Computed values

formula, symmetry, functional, energy of formation [eV/atom]
RhPt2Ag, "R-3m, #166", r2SCAN meta-GGA, 0.0
Cu2Au6Al, "C2/m, #12", r2SCAN meta-GGA, -0.1
Am2(CN2)3, "C2/m, #12", r2SCAN meta-GGA, -0.7
NaNiPdO4, "Imma, #74", r2SCAN+U, -1.1
BiP (bismuth monophosphide), "C2/m, #12", r2SCAN+rVV10, 0.1
Y3Pt2Ge3, "Cmcm, #63", r2SCAN meta-GGA, -1.2
NaInSn2Br8, "P2/m, #10", r2SCAN+rVV10, -1.0
Ba2YCr2F11, "P32, #145", r2SCAN+U, -3.7
LaAuZn2In, "I-4m2, #119", r2SCAN meta-GGA, -0.5
CsICl6, "C2/c, #15", r2SCAN+rVV10, -0.9
CaLaN, "P3m1, #156", r2SCAN+rVV10, -0.9
Ca3Co2Cu2As4, "P-3m1, #164", r2SCAN meta-GGA, -0.7
Sr3MgSn6, "R-3c, #167", r2SCAN meta-GGA, -0.5
EuNiAs2, "Cmcm, #63", r2SCAN meta-GGA, -0.9
ScZr2Si2, "P4/mbm, #127", r2SCAN meta-GGA, -0.9
ordered LaI0.5Br2.5, "Pm, #6", r2SCAN+rVV10, -2.2
Ir2TaIn, "P4/mmm, #123", r2SCAN meta-GGA, -0.5
SrTiF6 (strontium fluorotitanate), "Fm-3m, #225", r2SCAN meta-GGA, -3.9
InVBr2F, "P4/mmm, #123", r2SCAN+U, -1.5
Nb5In, "P4/mmm, #123", r2SCAN meta-GGA, 0.0
Hf3VP4, "P3m1, #156", r2SCAN meta-GGA, -1.3
scheelite holmium chromate(V), -, r2SCAN+U, -2.8
BaTaN2, "Cmce, #64", r2SCAN meta-GGA, -1.2
LiCa2PuS4, "P2/m, #10", r2SCAN meta-GGA, -2.2